Within AM05, a (10$\bar{1}$0) surface slab of Sc-Fe-Co compound Sc$_{2}$FeCo$_{3}$ (about 8 Å thick (on the ordered crystal's own axes), with Nb for the outermost Sc) is found to have an electron work function of 4.0 eV.
A neutral Sn monovacancy (site 4 of 8) in Au-Cu-In-Sn compound Au$_{3}$Cu$_{4}$InSn$_{8}$ [P3m1, no. 156] (48-atom cell, from the pure elements) was studied in BEEF-vdW (remark: doubtful: it includes the strain energy of another functional's geometry), where its E$_{form}$ equals 1.0 eV.
Sc$_{6}$GeTe$_{2}$S$_{3}$ [C2, no. 5] was studied in PBEsol, where its near-Fermi-level density of states (DOS, window half-width ≈ 0.4 eV) equals 0.467 states/eV per atom, its Hill-averaged shear modulus G$_{H}$ equals 48.88 GPa, its Young's modulus (Voigt–Reuss–Hill average) equals 123.1 GPa, its highest Gamma-point phonon wavenumber of the calculated cell equals 325.4 cm-1, its E$_{mix}$ (ref. Sc$_{6}$GeS$_{5}$ and Sc$_{6}$GeTe$_{5}$, both C2/m) equals 65.58 meV per atom and its Poisson's ratio (Voigt–Reuss–Hill average) equals 0.259.
Ru2PtGa4 [I4/mmm] was studied in r2SCAN, where its a equals 5.941 angstrom and its c-axis lattice parameter equals 6.031 angstrom.
Within PBEsol, a (110)-oriented surface of Ti-Nb-Pd compound Ti$_{2}$NbPd [P4/mmm, no. 123] (4.5 Å film) is found to have a near-Fermi-level density of states (DOS, window half-width ≈ 0.2 eV) of 1.668 states/eV per atom.
Within MACE-MPA-0 (machine-learned potential), the (100) surface of MgPdGa [I4mm] (4.9 Å film) is found to have a surface energy of 1.2 J m⁻².
Cu2Al2Se2TeS [P1] was studied in PET-OMat-S (machine-learned potential), where its Hill-averaged shear modulus G$_{H}$ equals 27.42 GPa, its Young's modulus (Voigt–Reuss–Hill average) equals 71.79 GPa, its highest Gamma-point phonon wavenumber of the calculated cell equals 379.2 cm-1, its E$_{mix}$ (ref. CuAlSeTe and CuAlSeS, both Cc) equals 16.60 meV per atom, its Poisson's ratio (Voigt–Reuss–Hill average) equals 0.309 and its longitudinal wave speed c$_{L}$ in a polycrystal equals 4.650 km/s.
the barium ruthenium oxide Ba$_{2}$Ru$_{7}$O$_{18}$ [P$\bar{1}$, no. 2] was studied in r2SCAN (remark: doubtful), where its a equals 6.767 angstrom, its b lattice parameter equals 7.152 angstrom and its c-axis lattice parameter equals 7.527 angstrom.
In2AsSb [Pmc21] was studied in HSE06 (remark: doubtful: it includes the strain energy of another functional's geometry), where its formation energy per atom equals -0.3 eV per atom.
A (11$\bar{2}$0)-oriented surface of potassium copper telluride KCuTe [P$\bar{6}$m2, no. 187] (6.6 Å film) was studied in HISS (remark: doubtful: it includes the strain energy of another functional's geometry), where its surface energy equals 0.3 J m⁻².
Within r2SCAN, a neutral Pt monovacancy in Y-Pt-Ag compound Y$_{5}$Pt$_{2}$Ag [I4/mcm, no. 140] (32-atom cell) is found to have an average outward displacement of the defect's nearest neighbors of 0.023 angstrom and a maximum host-atom displacement of 0.066 angstrom.
Al$_{7}$N$_{2}$As$_{5}$ [Cm, no. 8] was studied in HSE06, where its computed widest gap in the density of states around E$_{F}$ equals 0.381 eV and its computed occupied-unoccupied gap equals 0.381 eV.
Zr on the W site in CrB-type WB (1 in 14) was studied in r2SCAN, where its near-Fermi-level density of states (DOS, window half-width ≈ 0.4 eV) equals 0.350 states/eV per atom.
A (110) surface slab of Mn-Fe-Ga compound Mn$_{2}$FeGa (about 8 Å thick) was studied in rMS-RPBEl, where its near-Fermi-level density of states (DOS, window half-width ≈ 0.2 eV) equals 0.765 states/eV per atom, its spin polarization ratio near the Fermi energy equals 13.95 % and its maximum spin magnetic moment on a single atom equals 3.315 μB.
Within HSE06, a (001)-oriented surface of lanthanum gallium nitride La$_{2}$GaN$_{3}$ [C2/c, no. 15] (17.8 Å film) is found to have a computed direct band gap of 2.556 eV.
the tantalum nickel silicide TaNiSi [R$\bar{3}$m, no. 166] was studied in r2SCAN, where its V/N equals 15 A^3/atom.